crystal, case, theory, result
intermediate in the aqueous cleavage of the Sn-O bond of Sn(CH3)2(OH)-OSn(OH)2CH3 (a cluster model of a tin-oxo resist) by H2O2 (keeping its O-O bond), "3 further explicit waters, etchant at 1 mol/L, a path on which the metal first binds the new group; at this point: with the bond whole and a new group other than water on the metal", ωB97M-V/SMD//B3LYP-D4, Sn-O Wiberg bond order (bond to the leaving group) 0.50; intrinsic atomic orbital charge on the central Sn 1.72 e; intrinsic atomic orbital charge on the leaving O -0.87 e
second transition state for Sn–O bond cleavage in Sn(OH)F₂-OSn(OH)₃ (SnO₂ cluster model) by HCl in aqueous solution, "3 further explicit waters, etchant at 1 mol/L, its parts already together, a path on which the metal first binds the new group; at this point: Sn-O breaks", ωB97M-V/SMD//B3LYP-D4, Sn-O Wiberg bond order (bond to the leaving group) 0.05; intrinsic atomic orbital charge on the central Sn 1.91 e; intrinsic atomic orbital charge on the leaving O -0.93 e
first transition state in the aqueous cleavage of the Sn-O bond of Sn(OH)3-OSn(OH)2CH3 (a cluster model of a tin-oxo resist) by HCl, "3 further explicit waters, etchant at 1 mol/L, its parts already together, a path on which the metal first binds the new group; at this point: Sn-Cl forms", ωB97M-V/SMD//B3LYP-D4, Sn-O Wiberg bond order (bond to the leaving group) 0.37; Sn-Cl Wiberg bond order (forming bond) 0.14